We ran r²SCAN+D4 on magnesium orthosilicate (P-3m1) (+3.6% uniaxial strain along [11-20]) and found that its computed band gap is 5.51 eV. Experiment gives unstrained Mg2SiO4 (forsterite, Pnma) an optical gap of 7.5 eV (single crystal, onset of absorption, possibly excitonic, band gap may be higher, optical transmission). We ran MN12-SX on MgScPt (Cmcm) (-3% biaxial strain in the (001) plane) and found that its computed band gap is 0.00 eV. When BaCuZn3 (I4mm) (on the lattice of BaPtZn3) is calculated with HSE06, the computed band gap is 0.00 eV. When NiPdO2 (I4122) is calculated with LDA, the computed band gap is 0.00 eV. We ran PBEsol0 on KBaBiWO6 (F-43m) and found that its computed band gap is 3.69 eV. We ran HSE06 on tetragonal strontium tungstate (+1.6% uniaxial strain along [110], other dimensions held) and found that its computed band gap is 6.05 eV. When cubic manganese hexafluorozirconate (+1% biaxial strain in the (001) plane) is calculated with HSE06, the computed band gap is 5.79 eV. We ran r2SCAN on LaZnCu4 (F-43m) and found that its computed band gap is 0.00 eV. When RuPt (Pmma) is calculated with r²SCAN+rVV10, the computed band gap is 0.00 eV. We ran AM05 on CsLi2Sb (R-3m) and found that its computed band gap is 0.67 eV. We ran r2SCAN on YScAg2Ge2 (P3m1) and found that its computed band gap is 0.00 eV. When Ca2TeCl2 (P-3m1) (on the lattice of Sr2TeCl2) is calculated with HSEsol, the computed band gap is 3.52 eV. When dinickel boride (I4/mcm) (at 8 GPa) is calculated with HSE06, the computed band gap is 0.00 eV. Experimentally, Ni2B (I4/mcm) at ambient pressure has a band gap of 0 eV (metallic, no gap). We ran N12 on TiZrIn (I4mm) (on the lattice of ScZrIn) and found that its computed band gap is 0.00 eV. We ran HSE06 on Sc2TeSeH2 (P-6m2) and found that its computed band gap is 1.36 eV. When Co2Al2Si (P-3m1) (+2% uniaxial strain along [0001]) is calculated with HISS, the computed band gap is 0.00 eV. We ran HSE06 on Mg2Hg4SeS5 (Cm) and found that its computed band gap is 1.59 eV. We ran HSE06 on Mg2GeS4 (I-42m) and found that its computed band gap is 4.05 eV. When Cs3K2AuSb2 (R-3m) (+2.4% biaxial strain in the (0001) plane) is calculated with HSE06, the computed band gap is 1.46 eV. When Cs3NaMoWO8 (P3m1) is calculated with HSE06, the computed band gap is 6.20 eV. When B2 MnPd (Pm-3m) (+2.4% biaxial strain in the (001) plane) is calculated with HSE06 (remark: not the ground state), the computed band gap is 0.00 eV. Experiment gives unstrained MnPd (P4/mmm) a band gap of 0 eV (metallic, no gap). When AlBN2 (P-4m2) (at 5 GPa) is calculated with DD-RSH-CAM, the computed band gap is 5.27 eV. We ran r2SCAN on InGa2P2As (Imm2) and found that its computed band gap is 1.17 eV. When K2CuBi (Cmcm) is calculated with r²SCAN50+SOC, the computed band gap is 2.96 eV. When W5Ag (Cmmm) (+2% biaxial strain in the (001) plane, other dimensions held) is calculated with HISS, the computed band gap is 0.00 eV. When ordered Ge0.25Si0.75 (P-4m2) (at 1 GPa) is calculated with HSE06, the computed band gap is 0.94 eV. When Sc2CF2 (R-3m) (+1.5% biaxial strain in the (0001) plane) is calculated with mBJ, the computed band gap is 2.20 eV. We ran RS-DDH on Sc2GaN3 (Pmmm) and found that its computed band gap is 1.46 eV. When KClF2 (P63/mmc) is calculated with PBEsol, the computed band gap is 3.16 eV. When ScInAl2N4 (C2/m) (+1.6% biaxial strain in the (100) plane) is calculated with PBEsol, the computed band gap is 1.84 eV. When Lu5YO9 (P31m) (on the lattice of La5YO9) is calculated with r²SCAN0, the computed band gap is 5.53 eV. When KTl2TaO4 (Cm) (-1.5% biaxial strain in the (001) plane) is calculated with PBEsol, the computed band gap is 2.88 eV.